NiScF₅ (space group C2/c, monoclinic), neutral point defect Fᵢ, simulation box of 28 atoms; DFT (r2SCAN) (remark: not the ground state); largest shift of a host atom 1.197 Å
Bi₂CaO₆ (space group P3̄1m, trigonal), neutral point defect Heᵢ, simulation box of 27 atoms; DFT (r2SCAN); largest shift of a host atom 0.053 Å
RbHSeO4 (space group P1), neutral O vacancy (site 3 of 12), 42-atom cell; hybrid DFT (HSE06); largest shift of a host atom 1.215 Å
Al₁₁RhCa (space group P1̄, triclinic), neutral point defect Alᵢ, simulation box of 26 atoms; DFT (r2SCAN); largest shift of a host atom 1.927 Å
Zn₄Cd₂S₅Se (space group Cm, monoclinic), neutral point defect Cdᵢ, simulation box of 36 atoms; hybrid DFT (HSE06); largest shift of a host atom 0.196 Å
Sn₃GeO₈ (space group Cm, monoclinic), neutral point defect Oᵢ, simulation box of 36 atoms; hybrid DFT (HSE06); largest shift of a host atom 0.724 Å
Ti₅P₃ (space group P6₃/mcm, hexagonal), neutral point defect Pᵢ, simulation box of 32 atoms; DFT (r2SCAN); largest shift of a host atom 0.087 Å
Ta3WS7Se (space group Cm), neutral S interstitial, 36-atom cell; r²SCAN+rVV10; largest shift of a host atom 0.655 Å
SnSi5C4Ge2 (space group Pm), neutral Si vacancy (site 2 of 5), 24-atom cell; DFT (r2SCAN); largest shift of a host atom 0.369 Å
RuSrTeO₆ (space group P312, trigonal), neutral point defect Teᵢ, simulation box of 27 atoms; hybrid DFT (HSE06); largest shift of a host atom 0.437 Å
Cu₄RhTa (space group F4̄3m, cubic), neutral point defect Hᵢ, simulation box of 24 atoms; DFT (r2SCAN); largest shift of a host atom 0.120 Å
AlYSi (space group P31m, trigonal), neutral point defect Bᵢ, simulation box of 27 atoms; DFT (r2SCAN); largest shift of a host atom 0.203 Å
Be₂H₄BNO₃F₂ (space group R3, rhombohedral), neutral point defect Beᵢ, simulation box of 52 atoms; r²SCAN+D3(BJ); largest shift of a host atom 2.245 Å
AgLaFr₂Br₆ (space group Fm3̄m, cubic), neutral point defect Laᵢ, simulation box of 40 atoms; DFT (r2SCAN); largest shift of a host atom 0.807 Å
SnSi₁₁ (space group P31m, trigonal), neutral point defect Siᵢ, simulation box of 36 atoms; DFT (r2SCAN); largest shift of a host atom 0.069 Å
Cd₅Mg₂STe₆ (space group Cm, monoclinic), neutral point defect Sᵢ, simulation box of 28 atoms; DFT-PBEsol; largest shift of a host atom 1.123 Å
GaScY₆N₈ (space group R3̄m, rhombohedral), neutral point defect Yᵢ, simulation box of 48 atoms; DFT (r2SCAN) (remark: doubtful: the result may have an error that comes from the set-up or the analysis); largest shift of a host atom 2.159 Å
PtCaP (space group P2₁3, cubic), neutral point defect Oᵢ, simulation box of 24 atoms; DFT (r2SCAN); largest shift of a host atom 0.256 Å
ZrHf₃O (space group P1, triclinic), neutral point defect Oᵢ, simulation box of 30 atoms; DFT (r2SCAN); largest shift of a host atom 0.069 Å
SnGe5 (space group P3m1), neutral Ge vacancy (site 3 of 10), 48-atom cell; DFT (r2SCAN); largest shift of a host atom 2.358 Å
GaZn₃Pt₄Ca₂ (space group P4̄m2, tetragonal), neutral point defect Caᵢ, simulation box of 30 atoms; DFT (r2SCAN); largest shift of a host atom 1.368 Å
NaKTeBr₆ (space group P312, trigonal), neutral point defect Liᵢ, simulation box of 27 atoms; DFT (r2SCAN); largest shift of a host atom 0.417 Å
PdSnTe4 (space group P2/m), neutral Sn interstitial, 24-atom cell; DFT (r2SCAN); largest shift of a host atom 2.533 Å
ZnCd₅STe₅ (space group Pmm2, orthorhombic), neutral point defect Sᵢ, simulation box of 24 atoms; hybrid DFT (HSE06); largest shift of a host atom 0.733 Å